First-principles data

Task: estimate the vdW-DF3-opt2 result for Ca6SiGeN6 (R3).
Answer: orientationally averaged effective hole mass (harmonic average) 1.210 m_e

Q: What does r2SCAN+D3(BJ) give for InAl5Se5S (Cm)?
A: The orientationally averaged effective hole mass (harmonic average) is 0.493 m_e.